Computed values

compound & symmetry & method & result & expt. \\
\hline
Mn$_2$Fe$_2$Cu & P4/mmm, #123 & r2SCAN & ρ 7.48 g/cm³; cohesion energy 3.92 eV atom⁻¹; N(E$_F$) 0.59 per eV per atom & - \\
Sr$_4$GeAs$_4$ & P$\bar{4}$3n, #218 & r2SCAN & ρ 4.53 g/cm³; ΔE vs. competing phases -33 meV/atom; cohesion energy 3.69 eV atom⁻¹ & - \\
LiCoNbO4 & Imma & r²SCAN+U & ρ 4.66 g/cm³; ΔE vs. competing phases 72 meV/atom & - \\
PbHgF$_6$ & R$\bar{3}$, #148 & r2SCAN & ρ 6.78 g/cm³; ΔE vs. competing phases -23 meV/atom; cohesion energy 2.97 eV atom⁻¹ & - \\
ReO3 & Pmmm & PBEsol & ρ 7.06 g/cm³; N(E$_F$) 0.27 per eV per atom & ReO3 (cubic, Pm-3m): density 7.424 g/cm³ (293 K, X-ray density) \\
SrCeN$_2$ & Pmmm, #47 & r2SCAN & ρ 6.11 g/cm³; ΔE vs. competing phases 90 meV/atom; cohesion energy 5.15 eV atom⁻¹ & - \\
LaCo$_8$BeSi$_4$ & I4/mcm, #140 & r2SCAN & ρ 7.18 g/cm³; cohesion energy 5.01 eV atom⁻¹; N(E$_F$) 0.618 per eV per atom & - \\
MgB2C2 & Pmma & r2SCAN & ρ 2.48 g/cm³; cohesion energy 6.04 eV atom⁻¹ & - \\
KTlH$_4$ & I4$_1$/a, #88 & r2SCAN & ρ 3.98 g/cm³; ΔE vs. competing phases 168 meV/atom; cohesion energy 1.98 eV atom⁻¹ & - \\
antimony(III) oxide & P2$_1$, #4 & r²SCAN+rVV10 & ρ 5.63 g/cm³; ΔE vs. competing phases 19 meV/atom; cohesion energy 4.26 eV atom⁻¹ & Sb2O3 (phase not stated): density 5.76 g/cm³, cohesive energy 4.14 eV per atom (heats of formation) \\
Ba$_3$MgN & P6$_3$/mmc, #194 & r²SCAN+rVV10 & ρ 3.89 g/cm³; cohesion energy 3.07 eV atom⁻¹; N(E$_F$) 0.67 per eV per atom & - \\
Li$_3$TaS$_4$ & Pmn2$_1$, #31 & r2SCAN & ρ 3.14 g/cm³; cohesion energy 4.44 eV atom⁻¹ & - \\